Simulation summary

Task: estimate the r²SCAN on HSE06 geometries result for Ge on Al's site next to Ti on Al's site in wurtzite AlN in P63mc (charge -1, spin 1/2, about Cs symmetry, nucleus: Al with 4 N at 1.83 to 1.91 Å, 3.29 Å from the atom with the most spin, mean of 2 alike).
Answer: ²⁷Al C_Q -5.47 MHz and local spin population from Voronoi analysis 0.003 electrons